DFT results

transition-state theory with Eckart tunneling on PBE0-D3(BJ)//ωB97X-D3(BJ) run on reaction of W(CH3)5(OH) with H2O to form W(CH3)4(OH)2 and CH4 in the gas phase (remark: the same calculation in ωB97M-V missed its lab check on rates) finished: log₁₀[k∞(100 °C)/(cm³ molec⁻¹ s⁻¹)] = -20.9, log₁₀[k∞(200 °C)/(cm³ molec⁻¹ s⁻¹)] = -19.7, log₁₀[k∞(300 °C)/(cm³ molec⁻¹ s⁻¹)] = -18.8, log₁₀[k∞(400 °C)/(cm³ molec⁻¹ s⁻¹)] = -18.2
r2SCAN with semicore states run on amorphous In-Ga oxide (In:Ga = 1:5), Ga atom (bonded to 5 O at 1.85 to 1.99 Å), defect-free, quenched sample 8 (remark: such values missed their lab check; a learned potential made the glass; the sign means little, as η is near 1) finished: ⁷¹Ga quadrupolar coupling constant C_Q = -19.4 MHz
HSE06 on r2SCAN geometries run on interstitial Ir in amorphous Si2N2O, most stable site in each amorphous cell, cell-averaged (remark: not checked against measurements; a learned potential made the glass; the guest binds to a flaw of the glass in some cells) finished: (+1/+2) level relative to the valence band maximum = 0.52 eV, (0/+1) level relative to the valence band maximum = 0.94 eV, (-1/0) level relative to the valence band maximum = 2.19 eV
r2SCAN+rVV10 run on H-terminated Ge(100)-(2×1) (one H per dimer atom), etch step (*Ge)2(*GeH)Ge• + C2F6(g) → (*Ge)2(*GeH)GeF + CF3(CF2)(g) (the dangling bond taking F from C2F6), simulation cell of 1.28 nm² finished: Ge-F distance at the transition state (a bond that the reaction forms) = 2.10 Å, fluorine–carbon separation in the transition state for the bond that breaks = 1.75 Å, lower limit for the imaginary reaction-coordinate frequency of the activated complex = 604 cm⁻¹
RPBE-D3//r2SCAN+rVV10 run on Ti(NMe2)4 adsorbed on hydroxylated rutile SnO2(110), with 4.7 terminal OH and 4.7 bridging OH per nm², coverage 0.78 per nm², intact (remark: not checked against measurements; the gap nearly closes, so it's sensitive to the cell and method; depends on the slab's thickness; at best metastable, as a reacted form is lower in r2SCAN+rVV10) finished: adsorption energy E_ads (negative = exothermic) = -0.91 eV
DFT (PBEsol) run on CoSi2 [Fm-3m], randomly distributed Ar_Co substitutional defects, concentration 9% on the cobalt sublattice, 2.9 per 100 sites overall (remark: many defects may have changed form on relaxing) finished: smallest nearest-neighbour separation between argon atoms = 2.56 Å, shortest Ar–Co distance = 2.82 Å, shortest Ar–Si distance = 2.36 Å, smallest nearest-neighbour separation between cobalt atoms = 3.20 Å, shortest Co–Si distance = 2.16 Å, smallest nearest-neighbour separation between silicon atoms = 2.26 Å
r2SCAN+rVV10 run on hydroxylated monoclinic HfO2 (-111) with terminal and bridging OH densities of 2.3 and 2.3 nm⁻² respectively, reaction O-H* + SiMeCl3 → O-SiMeCl2* + HCl (first ligand exchange), in-plane supercell area of 1.31 nm² (remark: that state lies past the path's highest saddle) finished: zero-point correction to the adsorption energy of the unreacted molecule = 0.04 eV
ωB97M-V//ωB97X-D3(BJ) run on the gas-phase dissociative electron attachment e⁻ + GeMe3(dmp) → GeMe2(dmp) + CH3⁻, dmp: 3-dimethylaminopropyl (remark: not checked against measurements) finished: 0 K thermochemical threshold energy = 3.35 eV
PBEsol (partly with r2SCAN force constants) + T-matrix and Boltzmann transport run on c-BN, substitutional Co on the B site, neutral charge state, spin moment 2 μB, defect density 1×10²⁰ cm⁻³ (remark: the same calculation in r2SCAN missed its lab check; leaves out scattering by the defect's spin or reorientation; rough, as its electronic state depends on the k-points; the force constants are rough; sensitive to a small gap between the defect's levels) finished: mode-averaged phonon scattering rate at 3 THz due solely to defect-induced mass disorder = 0.42 ns⁻¹, mode-averaged phonon scattering rate at 4 THz due solely to defect-induced mass disorder = 1.6 ns⁻¹, mode-averaged phonon scattering rate at 6 THz due solely to defect-induced mass disorder = 16 ns⁻¹, mode-averaged phonon scattering rate at 8 THz due solely to defect-induced mass disorder = 170 ns⁻¹, mode-averaged phonon scattering rate at 12 THz due solely to defect-induced mass disorder = 130 ns⁻¹, mode-averaged phonon scattering rate at 16 THz due solely to defect-induced mass disorder = 70 ns⁻¹
PBEsol ΔSCF on r2SCAN geometries run on rhombohedral AlLaO3, aluminum–oxygen divacancy, charge -3, atom: O with 1 Al at 1.81 Å and 4 La at 2.40 to 2.70 Å, 2.0 Å from the defect (remark: such values missed their lab check) finished: O 1s core-level binding energy shift from the defect-free crystal = -1.15 eV
HSE06 (partly with r2SCAN force constants) + T-matrix and Boltzmann transport run on ZnInGaO4 [R3m], Pt on Ga's site, ordered model, charge -1, Pt relaxed off the site, no free-carrier scattering, 1e20 defects/cm³, averaged over directions (remark: the same calculation in r2SCAN missed its lab check on dopants that give free carriers; the defect's scattering is probably a little low; the real, disordered material conducts heat much less well) finished: kL (T = 200 K) = 27.1 W m-1 K-1, kL (T = 400 K) = 13.2 W m-1 K-1, kL (T = 600 K) = 8.91 W m-1 K-1
r2SCAN+rVV10 run on InMe3 adsorbed on α-quartz SiO2(0001) with 9.7 F per nm², undissociated, 0.70 molecules/nm² (remark: not checked against measurements) finished: adsorption energy E_ads (negative = exothermic) = -0.48 eV
hybrid DFT (HSE06) run on AlN, substitutional Zn on the Al site neighboring an Al vacancy, charge 0, spin 1, about Cs symmetry, nucleus: Al with 4 N at 1.85 to 1.90 Å, 4.66 Å from the atom with the most spin, mean of 2 alike (remark: the ground state is unsure; may be spin-contaminated) finished: ²⁷Al CQ = 3.07 MHz, asymmetry parameter η = 0.87, spin density integrated over the atom's Voronoi cell = -0.004 electrons, s-orbital spin population in the atom's PAW sphere = 0.003 electrons, p-orbital spin population in the atom's PAW sphere = 0.005 electrons, Nd↑ − Nd↓ in the atom's PAW sphere = -0.005 electrons
hybrid DFT (HSE06) run on alpha-Al2O3, substitutional Mg on the Al site neighboring substitutional N on the O site, charge -1, spin 1/2, about C1 symmetry, nucleus: Al with 1 N at 1.88 Å and 5 O at 1.88 to 1.97 Å, 1.88 Å from the atom with the most spin (remark: the isotropic part lacks core polarization) finished: smallest-magnitude principal component of A(²⁷Al) = -23.4 MHz, aluminum-27 A-tensor principal value ranked second by magnitude = -27.6 MHz, largest-magnitude principal component of A(²⁷Al) = -28.0 MHz
DFT (r2SCAN) run on NiSi [Pnma], pair of off-center substitutional C atoms on Ni sites, isostructural with MnP, 96 atomic sites per supercell (remark: not checked against measurements; may include binding to the vacancy beside C; the two sharing one site, which wasn't tried, may be lower; the interaction reaches far, so further shells and periodic images may matter; only an order of magnitude, with no vibrational entropy) finished: log₁₀ K_pair at 100 °C (dilute-limit equilibrium ratio of pair concentration to the product of isolated-solute concentrations, all per host atom) = 17.4, log₁₀ K_pair at 400 °C (dilute-limit equilibrium ratio of pair concentration to the product of isolated-solute concentrations, all per host atom) = 9.8
DD-r2SCAN run on HfO4Zr [Pc], substitutional Ga on the Hf site neighboring an O vacancy, O site, CN = 2 Hf + 1 Zr, ⟨d⟩ = 2.11 Å, M = 1 μB (q = +2) and 0 μB (q = +1) (remark: the host itself traps this carrier about as well) finished: (+1/+2) level relative to the valence band maximum = 0.94 eV, (+1/+2) level's depth below the conduction band minimum = 5.39 eV